Compound, Space group, Functional, Result
CaHgO2, P63/mmc, r²SCAN+rVV10, density 6.68 g/cm³; energy above competing phases -90 meV/atom; cohesive energy 4.12 eV/atom
ScWO4F, "C2/c, monoclinic", DFT-r2SCAN, density 4.63 g/cm³; cohesive energy 6.50 eV/atom
intermetallic CaNi4In, "F-43m, cubic", DFT-r2SCAN, density 7.61 g/cm³; energy above competing phases 22 meV/atom; cohesive energy 4.02 eV/atom; states at Fermi level 0.59 per eV per atom
intermetallic Ca2Zn, "I4/mmm, tetragonal", DFT-r2SCAN, density 2.67 g/cm³; energy above competing phases 0 meV/atom; cohesive energy 2.06 eV/atom; states at Fermi level 0.80 per eV per atom
lutetium hafnium oxide (Lu2HfO5), "Imm2, orthorhombic", DFT-r2SCAN, density 9.65 g/cm³; energy above competing phases 76 meV/atom; cohesive energy 7.43 eV/atom
K4NaAlO4, I222, DFT-r2SCAN, density 2.61 g/cm³; cohesive energy 3.85 eV/atom
Ti4Ga2C3, R-3m, DFT-PBEsol, density 5.41 g/cm³; states at Fermi level 0.39 per eV per atom
KIrP, P4/nmm, r²SCAN+rVV10, density 5.44 g/cm³; cohesive energy 4.62 eV/atom; states at Fermi level 0.468 per eV per atom
double perovskite Ca2ScTaO6, -, DFT-r2SCAN, density 5.48 g/cm³; energy above competing phases -31 meV/atom; cohesive energy 6.82 eV/atom
platinum silver germanide (Pt15Ag4Ge5), "P-1, triclinic", DFT-r2SCAN, density 16.44 g/cm³; energy above competing phases 42 meV/atom; cohesive energy 5.09 eV/atom; states at Fermi level 0.15 per eV per atom
barium iridium phosphide (BaIr2P2), "I4/mmm, tetragonal", r²SCAN+rVV10, density 9.83 g/cm³; energy above competing phases 22 meV/atom; cohesive energy 5.87 eV/atom; states at Fermi level 0.48 per eV per atom
Li2Ce4N4Se3, R-3m, r²SCAN+rVV10, density 6.14 g/cm³; energy above competing phases 13 meV/atom; cohesive energy 5.49 eV/atom